HISS predicts that substitutional Al on an Zr site near the amorphous ZrO2/amorphous Al2O3 interface (2.7 Å into the amorphous ZrO2 from interface 1, at a site bonded to 8 O) (remark: one site in one model; includes a wider rearrangement of the stack; involves a charge at which the stack's own anions bond to each other; not converged with the cell's size; the same calculation in HSE06 missed its lab check) has a defect level (+1/-1) above EV of a-ZrO2 of 2.04 eV.